DFT results

Formula & Symmetry & Method & Result \\
\hline
TbRhGe$_{2}$ & Immm, no. 71 & r²SCAN & number of 4p electrons per germanium atom in filled states 2.7; mean energy of the filled germanium 4p states measured from the Fermi level -3.17 eV \\
MgZrRh & Pnma, no. 62 & r²SCAN & number of 4d electrons per zirconium atom in filled states 3.2; mean energy of the filled zirconium 4d states measured from the Fermi level -2.19 eV; number of 4d electrons per rhodium atom in filled states 8.4; mean energy of the filled rhodium 4d states measured from the Fermi level -2.79 eV \\
La$_{2}$NiRh$_{3}$Sb$_{4}$ & P-4m2, no. 115 & r²SCAN & number of 4d electrons per rhodium atom in filled states 8.5; mean energy of the filled rhodium 4d states measured from the Fermi level -2.67 eV; number of 5s electrons per antimony atom in filled states 1.5; mean energy of the filled antimony 5s states measured from the Fermi level -10.13 eV; number of 5p electrons per antimony atom in filled states 3.3; mean energy of the filled antimony 5p states measured from the Fermi level -3.76 eV \\
BaZnIn2Sn & I4mm & r²SCAN & number of 5p electrons per barium atom in filled states 6.0; mean energy of the filled barium 5p states measured from the Fermi level -14.21 eV; number of 3d electrons per zinc atom in filled states 10; mean energy of the filled zinc 3d states measured from the Fermi level -7.69 eV; number of 5s electrons per indium atom in filled states 1.4; mean energy of the filled indium 5s states measured from the Fermi level -5.32 eV \\
Ag$_{2}$AuSnTe$_{4}$ & I-42m, no. 121 & r2SCAN+rVV10 & number of 4d electrons per silver atom in filled states 9.8; mean energy of the filled silver 4d states measured from the Fermi level -4.17 eV; number of 5d electrons per gold atom in filled states 9.7; mean energy of the filled gold 5d states measured from the Fermi level -3.97 eV; number of 5s electrons per tin atom in filled states 1.4; mean energy of the filled tin 5s states measured from the Fermi level -7.97 eV \\
Zr$_{6}$FeSe$_{2}$ & Pnnm, no. 58 & r²SCAN & number of 4d electrons per zirconium atom in filled states 3.1; mean energy of the filled zirconium 4d states measured from the Fermi level -1.74 eV; number of 3d electrons per iron atom in filled states 6.7; mean energy of the filled iron 3d states measured from the Fermi level -2.31 eV; number of 4p electrons per selenium atom in filled states 4.4; mean energy of the filled selenium 4p states measured from the Fermi level -5.31 eV \\
BaNiRhCu & R3m, no. 160 & r²SCAN & number of 3d electrons per copper atom in filled states 9.7; mean energy of the filled copper 3d states measured from the Fermi level -2.94 eV \\
TiTaAuC & R3m, no. 160 & r²SCAN & number of 3d electrons per titanium atom in filled states 2.8; mean energy of the filled titanium 3d states measured from the Fermi level -2.52 eV; number of 5d electrons per tantalum atom in filled states 3.9; mean energy of the filled tantalum 5d states measured from the Fermi level -3.51 eV; number of 5d electrons per gold atom in filled states 9.6; mean energy of the filled gold 5d states measured from the Fermi level -4.90 eV \\
Rb$_{3}$K$_{3}$Se$_{4}$S$_{2}$ & P-62m, no. 189 & r2SCAN+rVV10 & number of 3p electrons per sulfur atom in filled states 4.8; centre of gravity of the occupied S 3p states with respect to the top of the valence band -2.07 eV \\
CaNi5Si2 & Immm & r²SCAN & number of 3d electrons per nickel atom in filled states 8.9; mean energy of the filled nickel 3d states measured from the Fermi level -2.12 eV; number of 3p electrons per silicon atom in filled states 3.2; mean energy of the filled silicon 3p states measured from the Fermi level -4.13 eV \\
HfMoAl & Pnma, no. 62 & r²SCAN & number of 5d electrons per hafnium atom in filled states 3.0; mean energy of the filled hafnium 5d states measured from the Fermi level -1.72 eV; number of 4d electrons per molybdenum atom in filled states 5.3; mean energy of the filled molybdenum 4d states measured from the Fermi level -2.02 eV; number of 3p electrons per aluminum atom in filled states 2.3; mean energy of the filled aluminum 3p states measured from the Fermi level -2.36 eV \\
C$_{20}$H$_{10}$La$_{2}$O$_{18}$ & P-1, no. 2 & r2SCAN+rVV10 & number of 5d electrons per lanthanum atom in filled states 1.1; centre of gravity of the occupied La 5d states with respect to the top of the valence band -3.97 eV; number of 4f electrons per lanthanum atom in filled states 0.2; centre of gravity of the occupied La 4f states with respect to the top of the valence band -2.62 eV; number of 1s electrons per hydrogen atom in filled states 0.5; centre of gravity of the occupied H 1s states with respect to the top of the valence band -6.34 eV \\
NaLa(SeO4)2 & P-1 & r²SCAN & number of 5d electrons per lanthanum atom in filled states 1.0; centre of gravity of the occupied La 5d states with respect to the top of the valence band -3.09 eV; number of 4f electrons per lanthanum atom in filled states 0.2; centre of gravity of the occupied La 4f states with respect to the top of the valence band -1.91 eV; number of 4p electrons per selenium atom in filled states 1.4; centre of gravity of the occupied Se 4p states with respect to the top of the valence band -5.18 eV \\
Cu$_{3}$GeSe$_{2}$S$_{2}$ & C2, no. 5 & r²SCAN & number of 3d electrons per copper atom in filled states 9.7; mean energy of the filled copper 3d states measured from the Fermi level -2.20 eV; number of 4s electrons per germanium atom in filled states 1.3; mean energy of the filled germanium 4s states measured from the Fermi level -10.08 eV; number of 4p electrons per germanium atom in filled states 2.2; number of 4p electrons per selenium atom in filled states 4.7 \\
townendite (Na$_{8}$ZrSi$_{6}$O$_{18}$) & - & r²SCAN & number of 4d electrons per zirconium atom in filled states 1.7; centre of gravity of the occupied Zr 4d states with respect to the top of the valence band -3.36 eV; number of 3p electrons per silicon atom in filled states 0.9; centre of gravity of the occupied Si 3p states with respect to the top of the valence band -4.07 eV; number of 2p electrons per oxygen atom in filled states 5.2; centre of gravity of the occupied O 2p states with respect to the top of the valence band -2.21 eV \\
Sc$_{4}$Pd$_{15}$In & P4/mmm, no. 123 & r²SCAN & number of 3d electrons per scandium atom in filled states 1.7; mean energy of the filled scandium 3d states measured from the Fermi level -2.56 eV; number of 4d electrons per palladium atom in filled states 9.3; mean energy of the filled palladium 4d states measured from the Fermi level -2.67 eV; number of 5s electrons per indium atom in filled states 1.2; mean energy of the filled indium 5s states measured from the Fermi level -5.59 eV \\